Simulation summary

- ScAu$_4$In in I-4, No. 82: r2SCAN mass density 13.62 g/cm³, E$_{coh}$ 3.76 eV per atom, electronic density of states at the Fermi level N(E$_F$) 0.151 per eV per atom
- Sc$_3$Mg$_4$Al in Immm, No. 71: r2SCAN mass density 2.45 g/cm³, E$_{compound}$ − E$_{competing}$ phases 29 meV per atom, E$_{coh}$ 2.95 eV per atom, electronic density of states at the Fermi level N(E$_F$) 0.68 per eV per atom
- Sm6SbO12 in R-3: r2SCAN mass density 7.26 g/cm³, E$_{compound}$ − E$_{competing}$ phases 26 meV per atom
- CaAg$_{10}$Zn$_2$ in C2/m, No. 12, NSP calculation: r2SCAN mass density 8.78 g/cm³, E$_{coh}$ 2.70 eV per atom, electronic density of states at the Fermi level N(E$_F$) 0.30 per eV per atom
- Pd2SeS in P42: r2SCAN+rVV10 mass density 7.27 g/cm³, E$_{compound}$ − E$_{competing}$ phases 27 meV per atom, E$_{coh}$ 4.07 eV per atom, electronic density of states at the Fermi level N(E$_F$) 0.02 per eV per atom
- BaCd$_2$O$_3$ in Imm2, No. 44: r2SCAN mass density 7.08 g/cm³, E$_{compound}$ − E$_{competing}$ phases 19 meV per atom, E$_{coh}$ 3.87 eV per atom
- Sc$_3$TiN$_4$ in Cmmm, No. 65: r2SCAN mass density 4.60 g/cm³, E$_{compound}$ − E$_{competing}$ phases 3 meV per atom, E$_{coh}$ 6.60 eV per atom, electronic density of states at the Fermi level N(E$_F$) 0.17 per eV per atom
- ordered Mg$_{0.8}$Zn$_{0.2}$O in I4/m, No. 87: vdW-DF3-opt2 mass density 4.23 g/cm³, E$_{compound}$ − E$_{competing}$ phases 20 meV per atom